Q: What does HSE give for an N atom (bonded to 4 Ga at 1.93 to 1.95 Å; 1.5 Å into the Al0.25Ga0.75N from the interface at the Ga face (0001) of Al0.25Ga0.75N) in a stack of Al₂O₃-on-Al₀.₂₅Ga₀.₇₅N heterostructure with (0001) substrate orientation (remark: one small model of the interface; the glass has partly ordered)?
A: The IAO partial charge on N in the ground state is -0.86 e.

Task: estimate the r2SCAN+rVV10 result for tetragonal (P42/nmc) Hf0.5Zr0.5O2 with Bi on 18.8% of the cation sites and compensating vacancies on 4.69% of the O sites (stress-free, one quasi-random Hf13Zr13Bi6O61 cell) (remark: the tetragonal cell is distorted, and is tetragonal only on average).
Answer: volume per cation 34.73 Å^3

Task: estimate the r2SCAN+rVV10//rev-vdW-DF2 result for the reaction Ru(acac)2(CO)* → Ru(acac)2* + CO* on Ru(10-11) (acac: acetylacetonate) (remark: this method puts whole depositions too far uphill).
Answer: surface reaction energy ΔE, each adsorbate in its own cell 0.02 eV

Task: estimate the PBE0-D3(BJ)/SMD//B3LYP-D4 with no outer waters result for the aqueous conversion of [TiO(NO3)(OH)(H2O)3] (distorted octahedral, singlet, ligand bound by 1 O) to [Ti(NO3)(OH)3(H2O)2] (octahedral, singlet, ligand bound by 1 O) (balanced by liquid water; ligand, in any protonation state: nitrate) (remark: not checked against measurements).
Answer: standard-state Gibbs free energy change (25 °C) -11.1 kJ/mol

Q: What does CCSD(T)//ωB97X-D3(BJ) give for the MnBr + Br channel of gas-phase MnBr₂ dissociation (remark: not checked against measurements)?
A: The bond dissociation energy at 0 K is 3.90 eV.

Task: estimate the HISS result for a nitrogen self-interstitial in wurtzite GaN (total magnetization (μB): 2 for q = +1, 1 for q = 0).
Answer: total mass-weighted distortion ΔQ (+1/0) 2.29 amu^½ Å and maximum ionic displacement between the +1 and 0 charge states 0.28 Å

Q: What does ωB97X-D3(BJ) give for the transition state of the gas-phase ligand exchange Ru(EtCp)(dmpd) + AlH3 → RuH(EtCp) + AlH2(dmpd) (singlet path, step 1 of 2; dmpd: 2,4-dimethylpentadienyl)?
A: The Al-C internuclear distance for the bond formed in going from reactants to products is 2.10 Å and the Mayer bond order (MBO) of the Al–C bond created during the reaction is 0.67.

Q: What does BEEF-vdW on rescaled rev-vdW-DF2 geometries give for substitutional O at the Al site 4.2 Å below the Al/Ni-terminated NiAl(110) surface (O displaced from the lattice site after relaxation) (remark: the same calculation in rev-vdW-DF2 missed its lab check on pure metals)?
A: The substitution energy of O for Al (O referenced to gas-phase H₂O minus H₂, Al to solid Al) is 3.61 eV.

Task: estimate the PBEsol ΔSCF on r2SCAN geometries result for carbon on the aluminum site adjacent to carbon on the oxygen site in alpha-Al₂O₃ (charge +3, atom: O with 1 C at 1.38 Å and 2 Al at 1.91 to 2.12 Å, 1.4 Å from the defect) (remark: such values missed their lab check).
Answer: O 1s binding energy shift with respect to the pristine bulk 2.58 eV

Q: What does optB88-vdW//rev-vdW-DF2 give for the reaction Al(iPr-amd)I2* → AlI2* + iPr-amd* on Al-terminated θ-CuAl2(001) (iPr-amd: N,N'-diisopropylacetamidinate) (remark: the same calculation in rev-vdW-DF2 missed its lab check; the saddle has no imaginary mode on a rigid slab; the surface itself rearranges; further bonds break past the saddle)?
A: The activation barrier relative to the adsorbed reactant is 1.16 eV and the ETS − E(gas-phase reactant) is -0.31 eV.

Q: What does r²SCAN give for an additional lanthanum atom in the amorphous Si₂N₂O matrix (charge q = +3, EF − E_VBM = Eg/2, mean of the per-cell minimum-energy sites) (remark: not checked against measurements; a learned potential made the glass; the guest binds to a flaw of the glass in some cells)?
A: The dissolution energy relative to bulk La is -0.32 eV and the formation energy with μ_La set to the energy of an isolated La atom is -4.25 eV.

Task: estimate the rev-vdW-DF2 on r2SCAN+rVV10 geometries result for Ta₃N₅ (amorphous) (112-atom supercells, 5 samples) (remark: a learned potential made the glass).
Answer: theoretical median Eg(Γ), incl. tail states 1.36 eV